First-principles data

| compound | space group | functional | remark | result |
|---|---|---|---|---|
| monoclinic HgPb2ICl3 | Cm, #8 | vdW-DF2 | - | directional harmonic mean hole mass ⟨1/m_h*⟩⁻¹ 0.742 mₑ |
| monoclinic Mg4InGaNb2N8 | Pm, #6 | mBEEF | - | directional harmonic mean hole mass ⟨1/m_h*⟩⁻¹ 1.875 mₑ |
| tetragonal SrCaB4C4 | I422, #97 | PBEsol+D3 | - | directional harmonic mean hole mass ⟨1/m_h*⟩⁻¹ 0.517 mₑ; mixing energy relative to CaB2C2 and SrB2C2 in the I4/mcm structure 13.16 meV per atom |
| monoclinic K2AcLaSe4 | P2/m, #10 | SOGGA | - | directional harmonic mean hole mass ⟨1/m_h*⟩⁻¹ 0.574 mₑ |
| monoclinic LiScSSe | Cc, #9 | r2SCAN meta-GGA | doubtful | directional harmonic mean hole mass ⟨1/m_h*⟩⁻¹ 3.086 mₑ |
| rhombohedral SrAs2Sc2O7 | R32, #155 | r2SCAN meta-GGA | - | directional harmonic mean hole mass ⟨1/m_h*⟩⁻¹ 2.041 mₑ |
| monoclinic Ag2H6N2IBr | Pm, #6 | TM | - | directional harmonic mean hole mass ⟨1/m_h*⟩⁻¹ 1.813 mₑ; mixing energy relative to AgH3NBr and AgH3NI in the P21/m structure 4.051 meV per atom |
| monoclinic GaSbO4 | P2_1/c, #14 | r2SCAN meta-GGA | - | directional harmonic mean hole mass ⟨1/m_h*⟩⁻¹ 1.429 mₑ |
| monoclinic Sc3RbCu2O6 | C2/m, #12 | WC | doubtful | directional harmonic mean hole mass ⟨1/m_h*⟩⁻¹ 2.369 mₑ |
| Ba3SrAg4S6 | Cm | DFT (PBEsol) | - | directional harmonic mean hole mass ⟨1/m_h*⟩⁻¹ 0.547 mₑ; arithmetic mean of the Voigt and Reuss shear moduli 23.95 GPa; aggregate Young's modulus Y (VRH) 62.75 GPa; Hill-averaged Poisson ratio 0.310; polycrystalline longitudinal sound velocity 3.956 km s⁻¹ |
| tetragonal BaMgAsBr | P4/nmm, #129 | DFT (PBEsol) | - | directional harmonic mean hole mass ⟨1/m_h*⟩⁻¹ 0.995 mₑ; arithmetic mean of the Voigt and Reuss shear moduli 17.95 GPa; aggregate Young's modulus Y (VRH) 45.87 GPa; C11 61.92 GPa; C12 25.18 GPa |
| AlAsS3Se | P1 | r2SCAN meta-GGA | doubtful | directional harmonic mean hole mass ⟨1/m_h*⟩⁻¹ 1.332 mₑ |